OFR2 run on monoclinic Mo₃VS₆Se₂ (Cm), neutral interstitial vanadium, relative to the pure elements, supercell of 24 atoms (remark: doubtful: it includes the strain energy of another functional's geometry) finished: formation energy = -0.8 eV
PET-OMat-S (machine-learned potential) run on tetragonal Ti₃Nb₂CN₄ (I4mm), neutral missing Nb atom (v(Nb)) (next to 4 C and 2 N), relative to the pure elements, supercell of 50 atoms finished: formation energy = 2.7 eV
GGA-PBEsol run on TaWMoSi6 (I4mm), neutral Si vacancy (next to 4 Mo, 5 Si and 1 W), 36-atom cell, from the pure elements (remark: doubtful) finished: formation energy = 3.2 eV
r²SCAN run on In7GaSe6S2 (Pm), neutral In vacancy (site 4 of 7), 32-atom cell, from the pure elements (remark: doubtful: it includes the strain energy of another functional's geometry) finished: formation energy = 2.6 eV
GGA-PBEsol run on monoclinic BaScAuSe₃ (P2₁/m), neutral missing Ba atom (v(Ba)), relative to the pure elements, supercell of 24 atoms finished: formation energy = 5.0 eV
GGA-PBEsol run on rhombohedral Y₆ZrO₁₂ (R3̄), neutral interstitial O (Oᵢ), relative to the pure elements, supercell of 38 atoms finished: formation energy = 0.4 eV
TPSS run on rock-salt lead polonide, neutral Po-on-Pb antisite defect (Po(Pb)), Po-rich case, periodic cell with 32 atoms (remark: doubtful: it includes the strain energy of another functional's geometry) finished: formation energy = 0.4 eV
TM run on Pd2NiTe6 (P-31m), neutral Te vacancy, 27-atom cell, from the pure elements (remark: doubtful: it includes the strain energy of another functional's geometry) finished: formation energy = 1.7 eV
r²SCAN run on orthorhombic BaLa₂O₄ (Cmcm), neutral interstitial Ba (Baᵢ), relative to the pure elements, supercell of 28 atoms finished: formation energy = 5.2 eV
GGA-PBEsol run on rhombohedral Ti₂PdN (R3̄m), neutral Ti-on-Pd antisite defect (Ti(Pd)), relative to the pure elements, supercell of 28 atoms finished: formation energy = 0.7 eV
r²SCAN run on tetragonal Sn₄S₅ (I4/m), neutral missing S atom (v(S)) (5-fold site), S-rich case, periodic cell with 36 atoms finished: formation energy = 0.5 eV
PET-OMat-S (machine-learned potential) run on tetragonal CdSnS₂ (P4/mmm), neutral interstitial H atom (Hᵢ), relative to the pure elements, supercell of 32 atoms (remark: doubtful: it includes the strain energy of another functional's geometry) finished: formation energy = 1.3 eV
GGA-PBEsol run on monoclinic SnTaNbO₆ (Cm), neutral missing O atom (v(O)) (site 4 of 6), relative to the pure elements, supercell of 27 atoms finished: formation energy = 5.2 eV
DFT-LDA run on monoclinic AgCd₂GaS₂Se₂ (Pm), neutral missing Cd atom (v(Cd)) (site 2 of 2), relative to the pure elements, supercell of 32 atoms (remark: doubtful: it includes the strain energy of another functional's geometry) finished: formation energy = 2.3 eV
r²SCAN run on trigonal RbKPb₂As₂ (P3m1), neutral missing As atom (v(As)) (site 1 of 2), relative to the pure elements, supercell of 24 atoms finished: formation energy = 1.6 eV
BEEF-vdW run on Ni3In7 (Im-3m), neutral In interstitial, 40-atom cell, Ni-rich (remark: doubtful: it includes the strain energy of another functional's geometry) finished: formation energy = 3.0 eV
PET-OMAD-S (machine-learned potential) run on monoclinic Pd₄Cu₃In₂ (C2/m), neutral Cu-on-In antisite defect (Cu(In)), relative to the pure elements, supercell of 36 atoms finished: formation energy = 1.1 eV
GGA-PBEsol run on Ti5In2Sb (I4/mmm), neutral Ti vacancy (next to 4 Sb and 8 Ti), 32-atom cell, from the pure elements finished: formation energy = 1.7 eV
r²SCAN run on monoclinic MgTa₃Fe₈ (Cm), neutral missing Fe atom (v(Fe)) (site 2 of 4), relative to the pure elements, supercell of 36 atoms finished: formation energy = 2.7 eV
GGA-PBEsol run on tetragonal ZrWN (P4/nmm), neutral interstitial N (Nᵢ), relative to the pure elements, supercell of 24 atoms finished: formation energy = -3.2 eV
r²SCAN+rVV10 run on monoclinic Ca₃Cu₇Ga₂ (C2/m), neutral Cu-on-Ga antisite defect (Cu(Ga)), relative to the pure elements, supercell of 36 atoms finished: formation energy = 0.6 eV
HSE run on triclinic Au₆Cu₃Ga₂ (P1̄), neutral missing Au atom (v(Au)) (next to 6 Au, 4 Cu and 2 Ga), relative to the pure elements, supercell of 33 atoms (remark: doubtful: it includes the strain energy of another functional's geometry) finished: formation energy = 0.5 eV
r²SCAN run on Zr2Rh3Si (R-3m), neutral Si-on-Rh antisite, 24-atom cell, from the pure elements finished: formation energy = 0.5 eV
MACE-MPA-0 (machine-learned potential) run on monoclinic Zn₄HfSnO₈ (P2/m), neutral interstitial O (Oᵢ), relative to the pure elements, supercell of 28 atoms finished: formation energy = 1.3 eV
PET-OMat-S (machine-learned potential) run on trigonal Au₃Cu₅Sn₈ (P3̄m1), neutral Cu-on-Au antisite defect (Cu(Au)) (site 1 of 2), relative to the pure elements, supercell of 48 atoms finished: formation energy = 0.5 eV
r²SCAN+SOC run on CaCu4In8 (C2/m), neutral Cu vacancy, 26-atom cell, from the pure elements (remark: doubtful: it includes the strain energy of another functional's geometry) finished: formation energy = -0.2 eV
GGA-PBEsol run on ZrVMn4 (F-43m), neutral V-on-Mn antisite, 24-atom cell, from the pure elements finished: formation energy = 0.1 eV
PET-OMAD-S (machine-learned potential) run on triclinic Hf₅Ta₂C₇ (P1̄), neutral Ta-on-Hf antisite defect (Ta(Hf)) (site 2 of 3), relative to the pure elements, supercell of 28 atoms finished: formation energy = 0.6 eV
BEEF-vdW run on Ca2Pd3AuSi4 (P-4m2), neutral C interstitial, 30-atom cell, from the pure elements (remark: doubtful: it includes the strain energy of another functional's geometry) finished: formation energy = 2.1 eV
HSE run on rhombohedral Sc₃InGaN₅ (R3m), neutral missing Sc atom (v(Sc)) (site 2 of 3), relative to the pure elements, supercell of 40 atoms (remark: doubtful: it includes the strain energy of another functional's geometry) finished: formation energy = 11.6 eV
GGA-PBEsol run on tetragonal Ca₅Ge₃H (I4/mcm), neutral interstitial H (Hᵢ), relative to the pure elements, supercell of 36 atoms (remark: doubtful: it relaxed to a cell whose proportions differ from the given one's by over 8%) finished: formation energy = -0.3 eV
HSE run on trigonal SnBiSe (P3m1), neutral interstitial B atom (Bᵢ), relative to the pure elements, supercell of 24 atoms (remark: doubtful: it includes the strain energy of another functional's geometry) finished: formation energy = 2.7 eV